CaPbTe2 (P4/mmm), +2.4% biaxial strain in the (001) plane
functional: PBE0@PBE
calculated minimum direct band gap: 2.054 eV

SnGeSi₂O₈ (C2), +0.8% uniaxial strain along [100]
functional: HSE06@PBE
calculated minimum direct band gap: 5.341 eV

tetragonal BTO (P4mm), +2% biaxial strain in the (001) plane, other dimensions held
functional: GW (G₀W₀@PBE)
calculated minimum direct band gap: 3.608 eV
lab value: unstrained BaTiO3 (P4mm): smallest direct gap = 3.05 eV (298 K, optical absorption)

BiSb₃Se₃Te₃ (R3m), -1.6% uniaxial strain along [100]
functional: SCAN
calculated minimum direct band gap: 0.239 eV

Sr₃ZrHf₂O₉ (P4/mmm), +3% biaxial strain in the (001) plane
functional: r²SCAN
calculated minimum direct band gap: 4.111 eV

YLiOTe (P3m1)
functional: PBE0@PBE
calculated minimum direct band gap: 2.025 eV

Be₃ZnTe₄ (R3m)
functional: mBJ
calculated minimum direct band gap: 3.053 eV

diindium tritelluride (In₂Te₃) (Imm2), +2% uniaxial strain along [001]
functional: GGA-PBE
remark: doubtful: the gap is so narrow that the bands may be crossed or inverted
calculated minimum direct band gap: 0.173 eV
lab value: unstrained In2Te3 (F-43m): smallest direct gap = 1.14 eV (298 K)

spinel ZnIn2O4 (Fd-3m)
functional: revPBE
calculated minimum direct band gap: 1.452 eV

arsenic pentafluoride (AsF₅) (I4/m), +1% biaxial strain in the (001) plane
functional: HSE06@PBE
calculated minimum direct band gap: 5.891 eV

sphalerite zinc(II) selenide
functional: LDA+U
calculated minimum direct band gap: 1.376 eV
lab value: band gap = 2.7 eV (p-type)

In2AlP3 (I-4m2), on the lattice of In2AlAs3
functional: PBE+SOC
calculated minimum direct band gap: 0.676 eV

MgCdHf2O6 (R3), +3.38% shear strain between [0001] and [11-20]
functional: PBE0@PBE
calculated minimum direct band gap: 6.133 eV

LAO (LaAlO₃) (I4/mcm), +1% uniaxial strain along [001]
functional: PBE0@PBE
calculated minimum direct band gap: 5.953 eV
lab value: unstrained LaAlO3 (perovskite, R-3c): band gap = 5.6 eV

GeSiO₄ (Pc)
functional: DFT-LDA
calculated minimum direct band gap: 4.180 eV

Mg₂Cd₂SeTe₃ (Amm2), +1% uniaxial strain along [001]
functional: HSE
calculated minimum direct band gap: 1.920 eV